First-principles data

DFT (r2SCAN) gives Ce2Ru2Zn in Immm (on the lattice of La2Ru2Zn) a density of states within about 0.2 eV of the Fermi level of 1.713 states/eV per atom.

DFT-PBEsol predicts that Al<sub>4</sub>AsP<sub>2</sub>Sb in #82 (remark: doubtful) has a static permittivity of 11.8.

DFT-PBEsol gives BCuHg<sub>2</sub>S<sub>4</sub> in #82 (-0.75% uniaxial strain along [100]) a lowest optical phonon at the zone centre (negative if imaginary) of 34.62 cm⁻¹.

DFT-PBEsol gives Cu<sub>2</sub>GaInSe<sub>4</sub> in #82 a mean electronic relative permittivity of 8.098 and a long-wavelength refractive index (mean over directions) of 2.846.

PET-OMAD-S (machine-learned potential) gives MgCd4Se5 in R3m (+2.4% biaxial strain in the (0001) plane) a volume of 28.5 Å³/atom.

DFT (r2SCAN) predicts that CrNi<sub>2</sub>Pt<sub>2</sub> in #12 (on the lattice of WPt2Ni2) has a net moment of 0.93 μB/atom.

r2SCAN+D4 predicts that In2O3 in Pbcn (+0.75% uniaxial strain along [010]) has an energy relative to the unstrained cell of 0.466 meV/atom and a uniaxial stress, positive in tension of 1.635 GPa.

HSE06+BSE gives Sr3Sc2O5S in P4/mmm (+0.75% biaxial strain in the (001) plane) a refractive index at 589 nm with excitons of 2.269.

DFT (r2SCAN) gives Br<sub>4</sub>Cu<sub>2</sub>KNa in #23 a lowest optical phonon at the zone centre (negative if imaginary) of 43.90 cm⁻¹, a mean electronic relative permittivity of 3.225 and a long-wavelength refractive index (mean over directions) of 1.796.

SevenNet-0 (machine-learned potential) gives AlCsCuF<sub>6</sub> in #5 (on the lattice of CsAgAlF6) a lowest optical phonon at the zone centre (negative if imaginary) of 43.48 cm⁻¹.

mBEEF predicts that CN in #58 (-3% biaxial strain in the (010) plane) has an energy relative to the unstrained cell of 39.37 meV/atom and a mean in-plane stress, positive in tension of -34.53 GPa.

WC predicts that AsBSi<sub>2</sub> in #122 has a theoretical band gap of 0.00 eV.